DFT results

With GGA-PBEsol, we obtain for spiroffite-type Co<sub>2</sub>Te<sub>3</sub>O<sub>8</sub> a magnetic moment per atom of 0.46 μ_B/atom. Calculations on intermetallic RuCo<sub>2</sub>Ni (P-6m2, No. 187) with GGA-PBEsol yield a magnetic moment per atom of 0.81 μ_B/atom. With GGA-PBEsol, we obtain for the iron nickel oxide FeNiO<sub>2</sub> (P3m1, No. 156) a magnetic moment per atom of 1.50 μ_B/atom. With GGA-PBEsol, we obtain for intermetallic MnAgAl<sub>2</sub> (P4/mmm, No. 123) (in the unit cell of MnNiAl<sub>2</sub>) a magnetic moment per atom of 0.30 μ_B/atom.